Formula; Space group; Case; Method; Remark; Result
Au; #225; carbon interstitial (C_{i}), P_CH4 = P_H2 = 1 bar, solid solution only, compounds not considered; RPBE on rescaled r²SCAN geometries; the same calculation in r2SCAN missed its lab check on heats of solution; "log₁₀ solubility of C (C/host atomic ratio) at 100 °C -63.9; log₁₀ solubility of C (C/host atomic ratio) at 400 °C -33.0; log₁₀ solubility of C (C/host atomic ratio) at 800 °C -18.4"
NbN; #187; carbon interstitial (C_{i}), C on the N site with the host atom pushed off it, p(CH4) = p(H2) = 1 bar, assuming no compound formation; PBEsol on rescaled r²SCAN geometries; not checked against measurements; "log₁₀ solubility of C (C/host atomic ratio) at 100 °C -75.6; log₁₀ solubility of C (C/host atomic ratio) at 400 °C -39.5; log₁₀ solubility of C (C/host atomic ratio) at 800 °C -22.5"
WN; Pm-3m; interstitial C, under 1 bar each of CH4 and H2, if no compound forms; RPBE on rescaled r²SCAN geometries; not checked against measurements; "log₁₀ solubility of C (C/host atomic ratio) at 100 °C -13.9; log₁₀ solubility of C (C/host atomic ratio) at 400 °C -5.8"